Computed values

Crystal & Case & Method & Remark & Result \\
\hline
single H atom bound to the Si-terminated tetragonal MoSi$_{2}$(112) slab already carrying 12.1 O adatoms per nm² & surface cell area 1.24 nm² & r2SCAN+rVV10//rev-vdW-DF2 & the same calculation in rev-vdW-DF2 missed its lab check on clean surfaces; the surface itself rearranges; the layer has a lower arrangement that the search missed; may include a further rebuilding of the surface & formation energy E$_{f}$ with respect to gaseous H$_{2}$ -0.61 eV; ΔE$_{ads}$ relative to the clean surface (positive = weaker adsorption) 0.02 eV \\
interstitial H near the interface of amorphous Al2O3 on β-Ga2O3(-201) & 1.1 Å into the amorphous Al2O3 from interface 2, bonded to 1 O at charge +1, bonded to 1 Ga at charge -1, Fermi level at the VBM of β-Ga2O3, against H2 molecules & r²SCAN & one site in one model; not checked against measurements & E$_{form}$(q = +1) -2.42 eV; E$_{form}$(q = -1) 3.58 eV \\
CCHCCO on the (10-15) surface of ruthenium & - & rev-vdW-DF2 & this method missed its lab check & formation energy E$_{f}$ with respect to gaseous CH$_{4}$, H$_{2}$O and H$_{2}$ 4.36 eV \\
cyclo[C(C)CCHCHCHCH] adsorbed on Mo(110) precovered with 10.7 O per nm² & surface cell area 1.12 nm² & r2SCAN+rVV10//rev-vdW-DF2 & the same calculation in rev-vdW-DF2 missed its lab check on clean surfaces; the layer has a lower arrangement that the search missed & reaction energy of formation from gaseous CH$_{4}$ and gaseous H$_{2}$ 8.34 eV; ΔE$_{ads}$ relative to the clean surface (positive = weaker adsorption) 1.45 eV \\